Simulation summary

| Compound | Space group | System | Functional | Remark | Result |
|---|---|---|---|---|---|
| rock-salt ScN | Fm-3m | neutral N vacancy, 32-atom cell | TPSS | - | electronic DOS in a window of about ±0.4 eV centered on the Fermi energy 0.132 states/eV per atom |
| Ni3Si | Pm-3m | - | rev-vdW-DF2 | - | electronic DOS in a window of about ±0.4 eV centered on the Fermi energy 0.617 states/eV per atom |
| TiIrGe | P6_3/mmc | zirconium on the titanium site (Zr_Ti), 1 in 12 | r2SCAN meta-GGA | - | electronic DOS in a window of about ±0.4 eV centered on the Fermi energy 0.588 states/eV per atom |
| BaCu | R-3m | neutral interstitial oxygen (O_i), 28-atom cell | PBEsol+D3(BJ) | doubtful: the average over energy may be far from the value at the Fermi level itself, and can even change the other way | electronic DOS in a window of about ±0.4 eV centered on the Fermi energy 0.718 states/eV per atom |
| NpPd5Al2 | Fmmm | - | HSE06 hybrid DFT | - | electronic DOS in a window of about ±0.4 eV centered on the Fermi energy 0.221 states/eV per atom; highest spin moment of any atom 3.682 Bohr magnetons |
| L12 Pt3Sn | Pm-3m | antimony on the tin site (Sb_Sn), 1 in 8 | r2SCAN meta-GGA | - | electronic DOS in a window of about ±0.4 eV centered on the Fermi energy 0.313 states/eV per atom |
| Ti2InN | R3m | neutral interstitial boron (B_i), 28-atom cell | HSE06 hybrid DFT | - | electronic DOS in a window of about ±0.4 eV centered on the Fermi energy 0.374 states/eV per atom |
| RhNi3Se8 | P-3m1 | - | DFT-LDA | - | electronic DOS in a window of about ±0.4 eV centered on the Fermi energy 0.433 states/eV per atom |
| WPt14Pd | P4/mmm | neutral W-on-Pt antisite (site 2 of 5), 32-atom cell | r2SCAN+SOC | - | electronic DOS in a window of about ±0.4 eV centered on the Fermi energy 1.024 states/eV per atom |
| Zr3O | R-3c | selenium on the oxygen site (Se_O), 1 in 8 | HLE17 | - | electronic DOS in a window of about ±0.4 eV centered on the Fermi energy 0.761 states/eV per atom |
| Zr7C2N5 | C2/m | neutral interstitial hydrogen (H_i), 42-atom cell | DFT-LDA | - | electronic DOS in a window of about ±0.4 eV centered on the Fermi energy 0.286 states/eV per atom |
| MnRu2As | Fm-3m | neutral Ru-on-Mn antisite, 32-atom cell | DFT (PBEsol) | - | electronic DOS in a window of about ±0.4 eV centered on the Fermi energy 0.670 states/eV per atom; spin polarization ratio near the Fermi energy 62.76 %; total magnetization of the cell 28.59 Bohr magnetons; highest spin moment of any atom 3.349 Bohr magnetons |